SrZn2F6 (P-31m) was studied in DFT-r2SCAN, where its shear modulus μ equals 26 GPa and its modulus of elasticity in tension equals 71 GPa.